Within hybrid DFT (HSE06), Sr₂Cu₂SbAs (Imma, orthorhombic) (remark: doubtful: it includes the strain energy of another functional's geometry) is found to have an energy of mixing from SrCuAs and SrCuSb in the P4/nmm structure of 12.15 meV/atom.